Calculated properties

HfTaMn [I4mm]
functional: DFT-r2SCAN
energy of formation: 0.0 eV/atom

Ag6ZnGa [P4/mmm]
functional: DFT-r2SCAN
energy of formation: 0.0 eV/atom

YBiTe3 [R3m]
functional: vdW-DF-cx
energy of formation: -0.8 eV/atom

TiTa2C3 [Immm]
functional: DFT-PBEsol
energy of formation: -0.8 eV/atom

ScHf5N6 [C2/m]
functional: DFT-r2SCAN
energy of formation: -2.0 eV/atom

YTc4P2 [Cmmm]
functional: DFT-r2SCAN
energy of formation: -0.8 eV/atom

ε1-tricopper germanide [Pmmn]
functional: DFT-r2SCAN
energy of formation: 0.0 eV/atom

Hf4NbC5 [I4/mmm]
functional: DFT-r2SCAN
energy of formation: -1.0 eV/atom

Tl3Te2S4 [C2/c]
functional: r²SCAN+rVV10
energy of formation: -0.2 eV/atom

La5Ga2Bi [I4/mcm]
functional: r²SCAN+rVV10
energy of formation: -0.7 eV/atom

In2BiSe [P4/mmm]
functional: r²SCAN+rVV10
energy of formation: -0.3 eV/atom

Sr2Ag3Sn [Pmc21]
functional: DFT-r2SCAN
energy of formation: -0.4 eV/atom

Tm2AlC [P63/mmc]
functional: DFT-r2SCAN
energy of formation: -0.4 eV/atom

BaNdMn2O5 [P4/mmm]
functional: DFT-r2SCAN
energy of formation: -2.8 eV/atom

KBa7W8O32 [P1]
functional: B3LYP
energy of formation: -2.8 eV/atom

Sc5Pd3 [P63/mcm]
functional: DFT-PBEsol
energy of formation: -0.7 eV/atom